Calculated properties

Crystal	Case	Method	Remark	Result
two-step (AB) thermal ALD of Ru on single-crystal Ru(0001), A = RuOF4, B = HCOOH	doses: 10 Pa for 2 s then 100 Pa for 10 s, with 5 s purges	a mean-field microkinetic model on optB88-vdW//rev-vdW-DF2 (worse than guessing on published processes)	this model missed its lab check; the window has gaps; near this end, the outcome rests on a by-product's vapour pressure, which is very unsure; near this end, the cycles swing, perhaps falsely, and their mean is taken	minimum temperature of the ALD window, scanned from 50 to 400 °C 175 °C
thermal atomic layer deposition of Ni on Ni(111) using Ni(CH2CHCH2)2, O2 and CH3OH, pulsed in that order	doses: 10 Pa for 2 s then 100 Pa for 10 s then 100 Pa for 10 s, with 5 s purges	a mean-field microkinetic model on optB88-vdW//rev-vdW-DF2 (worse than guessing on published processes)	this model missed its lab check; the model has no sink for the precursor's carbon, so any that stays limits growth; saturation is unsure, as dense layers rebuild the surface	minimum temperature of the ALD window, scanned from 50 to 400 °C 125 °C
thermal ALD of ZrSi2 on Si-terminated ZrSi2(021) (axes c < a < b) from ZrCl4, then SiH4, then H2	doses: 10 Pa for 2 s then 100 Pa for 10 s then 100 Pa for 10 s, with 5 s purges	a mean-field microkinetic model on optB88-vdW//rev-vdW-DF2 (worse than guessing on published processes)	this model missed its lab check; some by-products' volatility is assumed	minimum temperature of the ALD window, scanned from 50 to 400 °C 400 °C; upper bound of the ALD temperature window, 50–400 °C scan 400 °C